Formula, Space group, System, Method, Remark, Result
LaPdCd2, Cmcm, "r2SCAN structure, axes a < c < b", r2SCAN + Boltzmann transport with a constant mean free path, this method missed its lab check; a component's sign depends on the scattering that is assumed; so anisotropic that a polycrystal's value can lie far from the mean, "ordinary low-field Hall coefficient R_H for B ∥ a at 295 K (negative for electrons) 1.75 ×10⁻¹⁰ m³/C; ordinary R_H (B ∥ b, B → 0, 295 K) 4.82 ×10⁻¹⁰ m³/C; ordinary Hall coefficient R_0 in the low-field limit (T = 295 K, H ∥ c, negative for electrons) 4.19 ×10⁻¹⁰ m³/C; direction-averaged initial slope dρ_H/dB of the ordinary Hall resistivity at 295 K (negative if electron-like) 3.59 ×10⁻¹⁰ m³/C"
LuPdAl, No. 189, r2SCAN-relaxed structure, PBEsol + Boltzmann transport with a constant mean free path, the same calculation in r2SCAN missed its lab check; so anisotropic that a polycrystal's value can lie far from the mean, "ordinary low-field Hall coefficient R_H for B ∥ a at 295 K (negative for electrons) 0.946 ×10⁻¹⁰ m³/C; ordinary Hall coefficient R_0 in the low-field limit (T = 295 K, H ∥ c, negative for electrons) 0.904 ×10⁻¹⁰ m³/C; direction-averaged initial slope dρ_H/dB of the ordinary Hall resistivity at 295 K (negative if electron-like) 0.932 ×10⁻¹⁰ m³/C"
α2-Au3Zn, -, "r2SCAN-relaxed structure, c < b < a", r2SCAN+SOC + Boltzmann transport with a constant mean free path, the same calculation in r2SCAN missed its lab check, "ordinary low-field Hall coefficient R_H for B ∥ a at 295 K (negative for electrons) 1.13 ×10⁻¹⁰ m³/C; ordinary R_H (B ∥ b, B → 0, 295 K) 5.88 ×10⁻¹⁰ m³/C; ordinary Hall coefficient R_0 in the low-field limit (T = 295 K, H ∥ c, negative for electrons) 6.90 ×10⁻¹⁰ m³/C; direction-averaged initial slope dρ_H/dB of the ordinary Hall resistivity at 295 K (negative if electron-like) 4.64 ×10⁻¹⁰ m³/C"
famatinite (Cu3SbS4), -, r2SCAN-relaxed structure, LAK + Boltzmann transport with a constant mean free path, "the same calculation in r2SCAN missed its lab check; its Fermi surface is small, so slight doping could change this greatly; it has a gap, or nearly one, in some functional, so may be no metal; the mean Hall coefficient's sign depends on the scattering that is assumed", "ordinary low-field Hall coefficient R_H for B ∥ a at 295 K (negative for electrons) 25.5 ×10⁻¹⁰ m³/C; ordinary Hall coefficient R_0 in the low-field limit (T = 295 K, H ∥ c, negative for electrons) -46.9 ×10⁻¹⁰ m³/C; direction-averaged initial slope dρ_H/dB of the ordinary Hall resistivity at 295 K (negative if electron-like) 1.39 ×10⁻¹⁰ m³/C"
LaRh6Ge4, No. 187, r2SCAN-relaxed structure, r2SCAN+SOC + Boltzmann transport with a constant mean free path, the same calculation in r2SCAN missed its lab check, "ordinary low-field Hall coefficient R_H for B ∥ a at 295 K (negative for electrons) 4.36 ×10⁻¹⁰ m³/C; ordinary Hall coefficient R_0 in the low-field limit (T = 295 K, H ∥ c, negative for electrons) -10.2 ×10⁻¹⁰ m³/C; direction-averaged initial slope dρ_H/dB of the ordinary Hall resistivity at 295 K (negative if electron-like) -0.505 ×10⁻¹⁰ m³/C"
D024 TiNi3, -, r2SCAN-relaxed structure, r2SCAN + Boltzmann transport with a constant mean free path, "this method missed its lab check; a component's sign depends on the scattering that is assumed; the bands' parts of the mean Hall coefficient nearly cancel, so unequal scattering could change even its sign", "ordinary low-field Hall coefficient R_H for B ∥ a at 295 K (negative for electrons) -6.67 ×10⁻¹⁰ m³/C; ordinary Hall coefficient R_0 in the low-field limit (T = 295 K, H ∥ c, negative for electrons) 26.5 ×10⁻¹⁰ m³/C; direction-averaged initial slope dρ_H/dB of the ordinary Hall resistivity at 295 K (negative if electron-like) 4.38 ×10⁻¹⁰ m³/C"
ScOs2, No. 194, r2SCAN-relaxed structure, r2SCAN + Boltzmann transport with a constant relaxation time, this method missed its lab check on Hall coefficients for a constant mean free path; a component's sign depends on the scattering that is assumed; so anisotropic that a polycrystal's value can lie far from the mean, "ordinary low-field Hall coefficient R_H for B ∥ a at 295 K (negative for electrons) 0.929 ×10⁻¹⁰ m³/C; ordinary Hall coefficient R_0 in the low-field limit (T = 295 K, H ∥ c, negative for electrons) -1.32 ×10⁻¹⁰ m³/C; direction-averaged initial slope dρ_H/dB of the ordinary Hall resistivity at 295 K (negative if electron-like) 0.179 ×10⁻¹⁰ m³/C"
Fe2P-type Pt2Ge, P-62m, r2SCAN structure, r2SCAN + Boltzmann transport with a constant relaxation time, this method missed its lab check on Hall coefficients for a constant mean free path; the mean Hall coefficient's sign depends on the scattering that is assumed, "ordinary low-field Hall coefficient R_H for B ∥ a at 295 K (negative for electrons) 2.61 ×10⁻¹⁰ m³/C; ordinary Hall coefficient R_0 in the low-field limit (T = 295 K, H ∥ c, negative for electrons) -6.02 ×10⁻¹⁰ m³/C; direction-averaged initial slope dρ_H/dB of the ordinary Hall resistivity at 295 K (negative if electron-like) -0.266 ×10⁻¹⁰ m³/C"
TaRuP, No. 62, "r2SCAN cell and atomic positions, with c > a > b", r2SCAN + Boltzmann transport with a constant mean free path, "this method missed its lab check; a component's sign depends on the scattering that is assumed; the bands' parts of the mean Hall coefficient nearly cancel, so unequal scattering could change even its sign; so anisotropic that a polycrystal's value can lie far from the mean", "ordinary low-field Hall coefficient R_H for B ∥ a at 295 K (negative for electrons) 11.2 ×10⁻¹⁰ m³/C; ordinary R_H (B ∥ b, B → 0, 295 K) -3.96 ×10⁻¹⁰ m³/C; ordinary Hall coefficient R_0 in the low-field limit (T = 295 K, H ∥ c, negative for electrons) -8.63 ×10⁻¹⁰ m³/C; direction-averaged initial slope dρ_H/dB of the ordinary Hall resistivity at 295 K (negative if electron-like) -0.472 ×10⁻¹⁰ m³/C"
TiIrGe, Pnma, "r2SCAN structure, axes b < a < c", r2SCAN + Boltzmann transport with a constant relaxation time, this method missed its lab check on Hall coefficients for a constant mean free path, "ordinary low-field Hall coefficient R_H for B ∥ a at 295 K (negative for electrons) -0.988 ×10⁻¹⁰ m³/C; ordinary R_H (B ∥ b, B → 0, 295 K) 1.29 ×10⁻¹⁰ m³/C; ordinary Hall coefficient R_0 in the low-field limit (T = 295 K, H ∥ c, negative for electrons) -0.704 ×10⁻¹⁰ m³/C; direction-averaged initial slope dρ_H/dB of the ordinary Hall resistivity at 295 K (negative if electron-like) -0.132 ×10⁻¹⁰ m³/C"
YTe3, No. 63, r2SCAN-optimized geometry with lattice parameters a < c < b, r2SCAN + Boltzmann transport with a constant mean free path, "this method missed its lab check; without dispersion, so weakly bound layers or chains may lie too far apart; so anisotropic that a polycrystal's value can lie far from the mean; numerically unsure, as it hardly conducts in one direction", "ordinary low-field Hall coefficient R_H for B ∥ a at 295 K (negative for electrons) -1.74 ×10⁻¹⁰ m³/C; ordinary R_H (B ∥ b, B → 0, 295 K) 0.019 ×10⁻¹⁰ m³/C; ordinary Hall coefficient R_0 in the low-field limit (T = 295 K, H ∥ c, negative for electrons) -8.04 ×10⁻¹⁰ m³/C; direction-averaged initial slope dρ_H/dB of the ordinary Hall resistivity at 295 K (negative if electron-like) -3.25 ×10⁻¹⁰ m³/C"
9R Li, -, r2SCAN-relaxed structure, PBEsol + Boltzmann transport with a constant relaxation time, the same calculation in r2SCAN missed its lab check on Hall coefficients for a constant mean free path, "ordinary low-field Hall coefficient R_H for B ∥ a at 295 K (negative for electrons) -1.33 ×10⁻¹⁰ m³/C; ordinary Hall coefficient R_0 in the low-field limit (T = 295 K, H ∥ c, negative for electrons) -1.17 ×10⁻¹⁰ m³/C; direction-averaged initial slope dρ_H/dB of the ordinary Hall resistivity at 295 K (negative if electron-like) -1.27 ×10⁻¹⁰ m³/C"
ScCuSi, No. 62, "r2SCAN cell and atomic positions, with c > a > b", HSE06 + Boltzmann transport with a constant mean free path, the same calculation in r2SCAN missed its lab check, "ordinary low-field Hall coefficient R_H for B ∥ a at 295 K (negative for electrons) 2.73 ×10⁻¹⁰ m³/C; ordinary R_H (B ∥ b, B → 0, 295 K) -3.23 ×10⁻¹⁰ m³/C; ordinary Hall coefficient R_0 in the low-field limit (T = 295 K, H ∥ c, negative for electrons) 27.1 ×10⁻¹⁰ m³/C; direction-averaged initial slope dρ_H/dB of the ordinary Hall resistivity at 295 K (negative if electron-like) 8.87 ×10⁻¹⁰ m³/C"
ScNi2, Fd-3m, -, r2SCAN + Boltzmann transport with electron-phonon scattering, this method missed its lab check on Hall coefficients for a constant mean free path, "295 K ordinary Hall coeff. (low field, − for electrons, + for holes) 2.59 ×10⁻¹⁰ m³/C; phonon-limited Hall mobility μ_H at 295 K 9.7 cm2/V·s"
Sc3SnB, No. 221, r2SCAN-relaxed structure, PBEsol + Boltzmann transport with a constant mean free path, the same calculation in r2SCAN missed its lab check; the mean Hall coefficient's sign depends on the scattering that is assumed, "295 K ordinary Hall coeff. (low field, − for electrons, + for holes) 5.73 ×10⁻¹⁰ m³/C"
PdSe, No. 84, r2SCAN-relaxed structure, PBEsol + Boltzmann transport with a constant mean free path, "the same calculation in r2SCAN missed its lab check; its Fermi surface is small, so slight doping could change this greatly; it has a gap, or nearly one, in some functional, so may be no metal", "ordinary low-field Hall coefficient R_H for B ∥ a at 295 K (negative for electrons) 47.2 ×10⁻¹⁰ m³/C; ordinary Hall coefficient R_0 in the low-field limit (T = 295 K, H ∥ c, negative for electrons) 7.76 ×10⁻¹⁰ m³/C; direction-averaged initial slope dρ_H/dB of the ordinary Hall resistivity at 295 K (negative if electron-like) 34.1 ×10⁻¹⁰ m³/C"
Ir3Sn7, No. 229, r2SCAN-relaxed structure, LAK + Boltzmann transport with a constant mean free path, "the same calculation in r2SCAN missed its lab check; its Fermi surface is small, so slight doping could change this greatly", "295 K ordinary Hall coeff. (low field, − for electrons, + for holes) 629 ×10⁻¹⁰ m³/C"
antiperovskite Sc3TlC, -, r2SCAN-relaxed structure, HSE06 + Boltzmann transport with a constant relaxation time, "the same calculation in r2SCAN missed its lab check on Hall coefficients for a constant mean free path; its Fermi surface is small, so slight doping could change this greatly", "295 K ordinary Hall coeff. (low field, − for electrons, + for holes) -127 ×10⁻¹⁰ m³/C"
CaCu4P2, No. 136, r2SCAN-relaxed structure, LAK + Boltzmann transport with a constant relaxation time, the same calculation in r2SCAN missed its lab check on Hall coefficients for a constant mean free path; so anisotropic that a polycrystal's value can lie far from the mean, "ordinary low-field Hall coefficient R_H for B ∥ a at 295 K (negative for electrons) 4.44 ×10⁻¹⁰ m³/C; ordinary Hall coefficient R_0 in the low-field limit (T = 295 K, H ∥ c, negative for electrons) -21.1 ×10⁻¹⁰ m³/C; direction-averaged initial slope dρ_H/dB of the ordinary Hall resistivity at 295 K (negative if electron-like) -4.07 ×10⁻¹⁰ m³/C"
A15 Nb3Ir, -, r2SCAN-relaxed structure, HSE06 + Boltzmann transport with a constant relaxation time, the same calculation in r2SCAN missed its lab check on Hall coefficients for a constant mean free path; the mean Hall coefficient's sign depends on the scattering that is assumed, "295 K ordinary Hall coeff. (low field, − for electrons, + for holes) 0.475 ×10⁻¹⁰ m³/C"
Ba2Mg17, No. 166, r2SCAN-relaxed structure, r2SCAN+SOC + Boltzmann transport with a constant mean free path, the same calculation in r2SCAN missed its lab check, "ordinary low-field Hall coefficient R_H for B ∥ a at 295 K (negative for electrons) 4.42 ×10⁻¹⁰ m³/C; ordinary Hall coefficient R_0 in the low-field limit (T = 295 K, H ∥ c, negative for electrons) 4.88 ×10⁻¹⁰ m³/C; direction-averaged initial slope dρ_H/dB of the ordinary Hall resistivity at 295 K (negative if electron-like) 4.57 ×10⁻¹⁰ m³/C"
CaPtP, No. 26, r2SCAN-optimized geometry with lattice parameters a < c < b, r2SCAN + Boltzmann transport with a constant mean free path, "this method missed its lab check; its Fermi surface is small, so slight doping could change this greatly; it has a gap, or nearly one, in some functional, so may be no metal; a component's sign depends on the scattering that is assumed; the bands' parts of the mean Hall coefficient nearly cancel, so unequal scattering could change even its sign; so anisotropic that a polycrystal's value can lie far from the mean", "ordinary low-field Hall coefficient R_H for B ∥ a at 295 K (negative for electrons) 299 ×10⁻¹⁰ m³/C; ordinary R_H (B ∥ b, B → 0, 295 K) 179 ×10⁻¹⁰ m³/C; ordinary Hall coefficient R_0 in the low-field limit (T = 295 K, H ∥ c, negative for electrons) -144 ×10⁻¹⁰ m³/C; direction-averaged initial slope dρ_H/dB of the ordinary Hall resistivity at 295 K (negative if electron-like) 112 ×10⁻¹⁰ m³/C"
Rh3In2S2, No. 166, r2SCAN-relaxed structure, PBEsol + Boltzmann transport with a constant relaxation time, the same calculation in r2SCAN missed its lab check on Hall coefficients for a constant mean free path, "ordinary low-field Hall coefficient R_H for B ∥ a at 295 K (negative for electrons) 6.08 ×10⁻¹⁰ m³/C; ordinary Hall coefficient R_0 in the low-field limit (T = 295 K, H ∥ c, negative for electrons) 9.12 ×10⁻¹⁰ m³/C; direction-averaged initial slope dρ_H/dB of the ordinary Hall resistivity at 295 K (negative if electron-like) 7.10 ×10⁻¹⁰ m³/C"
3R-Nb2CS2, -, r2SCAN-relaxed structure, r2SCAN + Boltzmann transport with a constant mean free path, "this method missed its lab check; without dispersion, so weakly bound layers or chains may lie too far apart; the mean Hall coefficient's sign depends on the scattering that is assumed; the bands' parts of the mean Hall coefficient nearly cancel, so unequal scattering could change even its sign; so anisotropic that a polycrystal's value can lie far from the mean", "ordinary low-field Hall coefficient R_H for B ∥ a at 295 K (negative for electrons) 1.76 ×10⁻¹⁰ m³/C; ordinary Hall coefficient R_0 in the low-field limit (T = 295 K, H ∥ c, negative for electrons) -6.29 ×10⁻¹⁰ m³/C; direction-averaged initial slope dρ_H/dB of the ordinary Hall resistivity at 295 K (negative if electron-like) -0.924 ×10⁻¹⁰ m³/C"